## W(100) without adsorbates, one impact of a neutral 15 eV He atom, incident along the normal, on a line that passes 0.70 Å from W at the top and 1.64 Å from W 1.5 Å below the top, slab at 0 K
r2SCAN molecular dynamics results
remark: one trajectory, not a mean
E_kin of the remaining atoms at the final time step (110 fs): 0.22 eV
increase in potential energy at the end of the 110 fs run: 0.38 eV
energy dissipated by the damping representing the surrounding solid by the end of the 110 fs run: 0.03 eV

## fluorinated monoclinic HfO2(-111), with 18.3 F per nm², one impact of a neutral 25 eV Ar atom, incident along the normal, on a line that passes 1.14 Å from F 1.0 Å above the top and 1.30 Å from Hf 0.5 Å below the top, slab at 0 K
r2SCAN molecular dynamics results
remark: one trajectory, not a mean
E_kin of the remaining atoms at the final time step (248 fs): 8.32 eV
increase in potential energy at the end of the 248 fs run: 9.14 eV
energy dissipated by the damping representing the surrounding solid by the end of the 248 fs run: 4.94 eV

## (100) surface of silicon, initially bare with p(2×2) buckled dimers, after addition of 10.2 chlorine atoms per square nanometer, one impact of a neutral 25 eV Ar atom, incident along the normal, on a line that passes 1.95 Å from Cl 1.1 Å below the top and 1.75 Å from Si 4.3 Å below the top, slab at 0 K
r2SCAN molecular dynamics results
remark: one trajectory, not a mean
E_kin of the remaining atoms at the final time step (524 fs): 6.75 eV
increase in potential energy at the end of the 524 fs run: 9.12 eV
energy dissipated by the damping representing the surrounding solid by the end of the 524 fs run: 6.69 eV

## bare Pt(111), one impact of a neutral 4 eV Xe atom, incident at 45° from the normal, on a line that passes 1.61 Å from Pt at the top and 1.20 Å from Pt at the top, slab at 0 K
r2SCAN molecular dynamics results
remark: one trajectory, not a mean
E_kin of the remaining atoms at the final time step (527 fs): 0.49 eV
increase in potential energy at the end of the 527 fs run: 0.47 eV
energy dissipated by the damping representing the surrounding solid by the end of the 527 fs run: 0.45 eV

## bare Ru(0001), one impact of a neutral 25 eV Ar atom, incident along the normal, aimed at a point 0.1 Å from the middle of the widest gap between the top atoms, on a line that passes 1.46 Å from Ru at the top and 1.58 Å from Ru at the top, slab at 0 K
r2SCAN molecular dynamics results
remark: one trajectory, not a mean
E_kin of the remaining atoms at the final time step (207 fs): 4.47 eV
increase in potential energy at the end of the 207 fs run: 13.76 eV
energy dissipated by the damping representing the surrounding solid by the end of the 207 fs run: 3.62 eV

## C(0001) (graphite), one impact of a neutral 30 eV Ar atom, incident along the normal, aimed at a point 0.1 Å from the highest C atom, on a line that passes 0.10 Å from C at the top and 1.36 Å from C at the top, slab at 0 K
r2SCAN molecular dynamics results
remark: one trajectory, not a mean
E_kin of the remaining atoms at the final time step (170 fs): 11.07 eV
increase in potential energy at the end of the 170 fs run: 8.70 eV
energy dissipated by the damping representing the surrounding solid by the end of the 170 fs run: 4.45 eV

## Si0.5Ge0.5(100)-(2×1), with one Cl on each dimer atom, one impact of a neutral 25 eV Ar atom, incident along the normal, aimed at a point 0.1 Å from the highest atom, which is Cl, on a line that passes 0.10 Å from Cl 2.0 Å above the top and 0.75 Å from Ge at the top, slab at 0 K
r2SCAN molecular dynamics results
remark: one trajectory, not a mean
E_kin of the remaining atoms at the final time step (498 fs): 5.59 eV
increase in potential energy at the end of the 498 fs run: 13.12 eV
energy dissipated by the damping representing the surrounding solid by the end of the 498 fs run: 4.99 eV